DFT results

r2SCAN+rVV10 and r2SCAN gives Ag₂BaGeSe₂S₂ [No. 5] an elastic constant (C11) of 67.3 GPa, an elastic constant (C12) of 36.1 GPa, an elastic constant (C13) of 38.8 GPa, an elastic constant (C22) of 56.3 GPa, an elastic constant (C23) of 38.3 GPa and an elastic constant (C33) of 80.3 GPa.
DFT-r2SCAN gives germanium(IV) sulfate (Ge(SO₄)₂) [No. 146] an elastic constant (C11) of 109 GPa, an elastic constant (C12) of 30.8 GPa, an elastic constant (C13) of 51.9 GPa, an elastic constant (C33) of 115 GPa, an elastic constant (C44) of 40.2 GPa and an elastic constant (C14) of -6.0 GPa.